Computed values

We ran PBEsol + harmonic transition-state theory on rescaled r2SCAN geometries and vibrations on migration of the nitrogen interstitial in orthorhombic TiSi2 [Fddd] (parallel to [001], the direction of lowest diffusivity, lattice parameters ordered a < b < c) (remark: not checked against measurements) and found that its log10 diffusivity (m²/s, T = 100 °C) is -18.1, its log10 diffusivity (m²/s, T = 400 °C) is -13.0, its log10 diffusivity (m²/s, T = 800 °C) is -10.6, its effective activation energy of diffusivity, −k_B d(ln D)/d(1/T), at 400 °C is 0.85 eV and its log₁₀[D₀/(m² s⁻¹)] at 400 °C is -6.6.
We ran r2SCAN+rVV10 + harmonic transition-state theory on rescaled r2SCAN geometries and vibrations on migration of the carbon interstitial in cubic Nb [Im-3m] (remark: the same calculation in r2SCAN missed its lab check on diffusivities) and found that its log10 diffusivity (m²/s, T = 100 °C) is -25.2, its log10 diffusivity (m²/s, T = 400 °C) is -16.9, its log10 diffusivity (m²/s, T = 800 °C) is -13.1, its effective activation energy of diffusivity, −k_B d(ln D)/d(1/T), at 400 °C is 1.38 eV and its log₁₀[D₀/(m² s⁻¹)] at 400 °C is -6.6.
We ran PBEsol + harmonic transition-state theory on rescaled r2SCAN geometries and vibrations on migration of the chlorine interstitial in cubic Ni3Al [Pm-3m] (remark: not checked against measurements; run without spin, though r2SCAN would give the crystal moments; the small cell strains the interstitial, raising its energy; the small cell strains the saddle, raising its energy; most of the impurity would be trapped at vacancies, so a measured diffusivity would be lower) and found that its log10 diffusivity (m²/s, T = 100 °C) is -25.0, its log10 diffusivity (m²/s, T = 400 °C) is -16.9, its log10 diffusivity (m²/s, T = 800 °C) is -13.1, its effective activation energy of diffusivity, −k_B d(ln D)/d(1/T), at 400 °C is 1.34 eV and its log₁₀[D₀/(m² s⁻¹)] at 400 °C is -6.8.
When F migration by the interstitial mechanism in NiSi [Pnma] (on the way F takes a site of Si and pushes that atom out, in the slowest direction, along [100]) is calculated with PBEsol + harmonic transition-state theory on rescaled r2SCAN geometries and vibrations (remark: not checked against measurements; most of the impurity would be trapped at vacancies, so a measured diffusivity would be lower), the log10 diffusivity (m²/s, T = 100 °C) is -15.2, the log10 diffusivity (m²/s, T = 400 °C) is -11.4, the log10 diffusivity (m²/s, T = 800 °C) is -9.7, the effective activation energy of diffusivity, −k_B d(ln D)/d(1/T), at 400 °C is 0.63 eV and the log₁₀[D₀/(m² s⁻¹)] at 400 °C is -6.7.
We ran RPBE + harmonic transition-state theory on rescaled r2SCAN geometries and vibrations on migration of the bromine interstitial in tetragonal CuAl2 [I4/mcm] (slowest diffusion direction, parallel to the (001) plane) (remark: not checked against measurements; the small cell strains the interstitial, raising its energy; the small cell strains the saddle, raising its energy; the whole cell distorts at a saddle, so it may depend much on the cell's size; one saddle of the network is mostly a move of host atoms, with an assumed prefactor; one hop wasn't confirmed by a DFT saddle, so a barrier may be higher; most of the impurity would be trapped at vacancies, so a measured diffusivity would be lower) and found that its log10 diffusivity (m²/s, T = 100 °C) is -26.9, its log10 diffusivity (m²/s, T = 400 °C) is -17.5, its log10 diffusivity (m²/s, T = 800 °C) is -13.1, its effective activation energy of diffusivity, −k_B d(ln D)/d(1/T), at 400 °C is 1.56 eV and its log₁₀[D₀/(m² s⁻¹)] at 400 °C is -5.8.
We ran PBEsol + harmonic transition-state theory on rescaled r2SCAN geometries and vibrations on an excess fluorine atom in a-Ti42Si8N50 (mean across supercells, quantum tunneling not included) (remark: not checked against measurements; a most stable site has a host atom moved to another place, and a lower one may have been missed; mostly host atoms move at a saddle, so the prefactor is poor; for H in metallic glasses such barriers are mostly above the measured ones; a learned potential made the glass; may be off by several orders of magnitude) and found that its log₁₀[D(25 °C)/(m²/s)] is -49.9, its log₁₀[D(100 °C)/(m²/s)] is -41.3 and its log₁₀[D(400 °C)/(m²/s)] is -26.0.
We ran RPBE + harmonic transition-state theory on rescaled r2SCAN geometries and vibrations on migration of the hydrogen interstitial in trigonal Ni2Al3 [P-3m1] (slowest diffusion direction, almost isotropic, tunneling neglected) (remark: not checked against measurements) and found that its log10 diffusivity (m²/s, T = 100 °C) is -13.7, its log10 diffusivity (m²/s, T = 400 °C) is -10.2, its log10 diffusivity (m²/s, T = 800 °C) is -8.7, its effective activation energy of diffusivity, −k_B d(ln D)/d(1/T), at 400 °C is 0.57 eV and its log₁₀[D₀/(m² s⁻¹)] at 400 °C is -5.9.
When migration of the hydrogen interstitial in hexagonal Ti2AlC [P63/mmc] (tunneling neglected, along the fastest diffusion direction, which lies in the (001) plane) is calculated with RPBE + harmonic transition-state theory on rescaled r2SCAN geometries and vibrations (remark: not checked against measurements), the log10 diffusivity (m²/s, T = 100 °C) is -10.5, the log10 diffusivity (m²/s, T = 400 °C) is -8.7, the log10 diffusivity (m²/s, T = 800 °C) is -7.8, the effective activation energy of diffusivity, −k_B d(ln D)/d(1/T), at 400 °C is 0.30 eV and the log₁₀[D₀/(m² s⁻¹)] at 400 °C is -6.4.
We ran RPBE + harmonic transition-state theory on rescaled r2SCAN geometries and vibrations on migration of the helium interstitial in cubic Ir [Fm-3m] (remark: not checked against measurements; most of the impurity would be trapped at vacancies, so a measured diffusivity would be lower) and found that its log10 diffusivity (m²/s, T = 100 °C) is -9.2, its log10 diffusivity (m²/s, T = 400 °C) is -8.4, its log10 diffusivity (m²/s, T = 800 °C) is -8.1, its effective activation energy of diffusivity, −k_B d(ln D)/d(1/T), at 400 °C is 0.11 eV and its log₁₀[D₀/(m² s⁻¹)] at 400 °C is -7.6.
When an excess hydrogen atom in a-WSi2 (mean across supercells, quantum tunneling not included) is calculated with PBEsol + harmonic transition-state theory on rescaled r2SCAN geometries and vibrations (remark: not checked against measurements; a cell of the glass isn't fully settled; the chain of hops may not join up in DFT; for H in metallic glasses such barriers are mostly above the measured ones; a learned potential made the glass; may be off by several orders of magnitude), the log₁₀[D(25 °C)/(m²/s)] is -23.0, the log₁₀[D(100 °C)/(m²/s)] is -19.7 and the log₁₀[D(400 °C)/(m²/s)] is -13.8.
We ran RPBE + harmonic transition-state theory on rescaled r2SCAN geometries and vibrations on migration of the oxygen interstitial in hexagonal TaN [P-62m] (oxygen substitutes for and ejects a lattice nitrogen atom during migration, within the (001) plane, where diffusion is slowest) (remark: not checked against measurements; a lower path may have been missed) and found that its log10 diffusivity (m²/s, T = 100 °C) is -65.4, its log10 diffusivity (m²/s, T = 400 °C) is -38.8, its log10 diffusivity (m²/s, T = 800 °C) is -26.4, its effective activation energy of diffusivity, −k_B d(ln D)/d(1/T), at 400 °C is 4.43 eV and its log₁₀[D₀/(m² s⁻¹)] at 400 °C is -5.6.
We ran RPBE + harmonic transition-state theory on rescaled r2SCAN geometries and vibrations on H migration by the interstitial mechanism in Os [P63/mmc] (no tunneling, in the fastest direction, along [001]) (remark: the same calculation in r2SCAN missed its lab check on activation energies) and found that its log10 diffusivity (m²/s, T = 100 °C) is -13.0, its log10 diffusivity (m²/s, T = 400 °C) is -10.0, its log10 diffusivity (m²/s, T = 800 °C) is -8.6, its effective activation energy of diffusivity, −k_B d(ln D)/d(1/T), at 400 °C is 0.49 eV and its log₁₀[D₀/(m² s⁻¹)] at 400 °C is -6.3.
When an excess carbon atom in a-Ta2N (mean across supercells, quantum tunneling not included) is calculated with r2SCAN + harmonic transition-state theory (remark: not checked against measurements; an unconverged hop may be higher; for H in metallic glasses such barriers are mostly above the measured ones; a learned potential made the glass; may be off by several orders of magnitude), the log₁₀[D(25 °C)/(m²/s)] is -50.6, the log₁₀[D(100 °C)/(m²/s)] is -41.8 and the log₁₀[D(400 °C)/(m²/s)] is -26.1.
We ran RPBE + harmonic transition-state theory on rescaled r2SCAN geometries and vibrations on an excess chlorine atom in a-Ta2N (mean across supercells, quantum tunneling not included) (remark: not checked against measurements; the glass itself settled at a site, which makes this unsure; a saddle's energy may be too low, if the glass itself settled; a most stable site has a host atom moved to another place, and a lower one may have been missed; an unconverged hop may be higher; a cell of the glass isn't fully settled; for H in metallic glasses such barriers are mostly above the measured ones; a learned potential made the glass; may be off by several orders of magnitude) and found that its log₁₀[D(25 °C)/(m²/s)] is -66.0, its log₁₀[D(100 °C)/(m²/s)] is -54.1 and its log₁₀[D(400 °C)/(m²/s)] is -33.2.
We ran PBEsol + harmonic transition-state theory on rescaled r2SCAN geometries and vibrations on migration of the fluorine interstitial in hexagonal Ti [P63/mmc] (fast-diffusion direction, almost isotropic) (remark: not checked against measurements) and found that its log10 diffusivity (m²/s, T = 100 °C) is -24.8, its log10 diffusivity (m²/s, T = 400 °C) is -16.2, its log10 diffusivity (m²/s, T = 800 °C) is -12.2, its effective activation energy of diffusivity, −k_B d(ln D)/d(1/T), at 400 °C is 1.42 eV and its log₁₀[D₀/(m² s⁻¹)] at 400 °C is -5.6.
We ran RPBE + harmonic transition-state theory on rescaled r2SCAN geometries and vibrations on migration of the carbon interstitial in hexagonal Ru [P63/mmc] (slowest diffusion direction, parallel to the (001) plane) (remark: the same calculation in r2SCAN missed its lab check on diffusivities) and found that its log10 diffusivity (m²/s, T = 100 °C) is -26.5, its log10 diffusivity (m²/s, T = 400 °C) is -17.4, its log10 diffusivity (m²/s, T = 800 °C) is -13.2, its effective activation energy of diffusivity, −k_B d(ln D)/d(1/T), at 400 °C is 1.51 eV and its log₁₀[D₀/(m² s⁻¹)] at 400 °C is -6.1.